Calculated properties

[r2SCAN] CaRh2Al3 (Cmcm): mean Bader basin volume (Ca) = 14.9 Å³, mean Bader basin volume (Rh) = 30.5 Å³, mean Bader basin volume (Al) = 10.8 Å³
[r2SCAN] La3Cu2Ga7 (R-3m, no. 166): electrons per atom (filled shells, La 5d) = 2.3, band centre from the Fermi level (filled shells, La 5d) = -2.26 eV, electrons per atom (filled shells, La 4f) = 0.2, band centre from the Fermi level (filled shells, La 4f) = -1.52 eV, electrons per atom (filled shells, Cu 3d) = 9.7, band centre from the Fermi level (filled shells, Cu 3d) = -3.43 eV
[r2SCAN+rVV10] NiZrSnSe3 (Cmcm): mean Bader basin volume (Ni) = 12.7 Å³, mean Bader basin volume (Zr) = 13.3 Å³, mean Bader basin volume (Sn) = 24.8 Å³, mean Bader basin volume (Se) = 27.2 Å³
[r2SCAN shifted to the HSE06 gap] K3NaRe2O9 (P63/mmc): refractive index at 589 nm (across c) = 2.03, refractive index at 589 nm (along c) = 1.97
[r2SCAN shifted to the HSE06 gap] CsTaTeO6 (P312): refractive index at 589 nm (across c) = 1.85, refractive index at 589 nm (along c) = 1.74
[r2SCAN+rVV10] C8H18O12U (P-1, no. 2): mean Bader charge (U) = 3.09 e, mean Bader charge (H) = 0.27 e, mean Bader charge (C) = 0.80 e, mean Bader charge (O) = -1.20 e
[r2SCAN] Cs3NbF8 (P63mc, no. 186): volume = 20 Å³ per atom
[r2SCAN] Ce3Os (Pnma, no. 62): hydrostatic bulk modulus = 29.4 GPa
[r2SCAN] La3PtGe2 (Pnma, no. 62): volume = 27 Å³ per atom
[HSE06] NdPm2SmN4 (P2/m, no. 10) (remark: 4f levels left out): calculated band gap = 0.6 eV
[r2SCAN] AgZnGa6 (C2/m, no. 12): interband ε2 (0.5 eV) = 178, interband ε2 (0.75 eV) = 100, interband ε2 (1 eV) = 77, interband ε2 (1.25 eV) = 64, interband ε2 (1.5 eV) = 50, interband ε2 (2 eV) = 31
[r2SCAN] TiMnPt2 (P4/mmm, no. 123): quadrupole coupling size (Mn) = 1.45 MHz, highest NQR line (Mn) = 0.434 MHz
[r2SCAN] BaAu2GaAl (P4/nmm, no. 129): states at Fermi level with spin-orbit coupling = 0.54 per eV per atom
[r2SCAN] Mg2CoGa (P63/mmc, no. 194): log moment slope with log volume = 2.06, hydrostatic bulk modulus = 66.4 GPa
[r2SCAN shifted to the HSE06 gap] Pb2HgNpO8 (Cmmm, no. 65): calculated onset above band gap = 0.61 eV, onset of direct absorption at 10 per μm = 2.42 eV, direct absorption at 589 nm = 0.089 per μm, efficiency of an ideal solar cell 0.5 μm thick by direct absorption = 12.9 %
[HSE06] Ca2MgAsP (Cmc21, no. 36): calculated least direct gap = 2.26 eV, calculated band gap with spin-orbit coupling = 1.93 eV